Formula; Space group; System; experiment; Method; Remark; Result
CuTa2O6; Cmmm; -; -; HSE; doubtful: it includes the strain energy of another functional's geometry; formation energy -2.4 eV/atom
orthorhombic tridymite (SiO2); C2221; -; SiO2 (phase not stated): band gap 9.0 eV (300 K); HSE; -; calculated band-gap energy 7.4 eV
ordered AlP0.4As0.6; I-4m2; at p = 2 GPa; -; AM05; -; calculated lowest direct band-gap energy E_dir 1.451 eV
Sr2Ga2Se5; Ima2; -; -; mBEEF; -; calculated lowest direct band-gap energy E_dir 0.522 eV
AgInSe2; R-3m; under uniaxial strain of +2% in the [11-20] direction; -; r²SCAN; -; "near-Fermi-level density of states (DOS, window half-width ≈ 0.2 eV) 0.191 states/eV per atom; average electron speed at the Fermi level 3.409 10⁵ m/s; E_strained − E_unstrained 1.841 meV per atom; σ (uniaxial, tension positive) 1.396 GPa"
BaSb2O6; P-31m; -; -; LDA; -; calculated lowest direct band-gap energy E_dir 3.112 eV
UAs2; Pnma; -; -; r²SCAN; -; net magnetization 0.7 Bohr magnetons per atom
Ni6Zn2N; P4/mmm; -; -; GGA-PBEsol; -; near-Fermi-level density of states (DOS, window half-width ≈ 0.2 eV) 0.715 states/eV per atom